Computed values

According to optB88-vdW on rev-vdW-DF2 geometries, an ordered monolayer of the thiol C18H38S (R-SH → RS* + ½ H2, R = octadecyl) on bare Co(0001) (5.44 molecules per nm², 2 per cell) (remark: not checked against measurements; uncertain by about 0.2 μB) has a change in the ferromagnetic slab's spin moment on coating of -0.5 μB per molecule.
According to r²SCAN+rVV10 on rev-vdW-DF2 geometries, an ordered monolayer of the carboxylic acid C13H10O2 (R-COOH → RCOO* + ½ H2, R = biphenyl-4-yl) on bare Ni(111) (4.81 molecules per nm², 2 per cell) (remark: not checked against measurements; uncertain by about 0.2 μB) has a change in the ferromagnetic slab's spin moment on coating of -0.1 μB per molecule.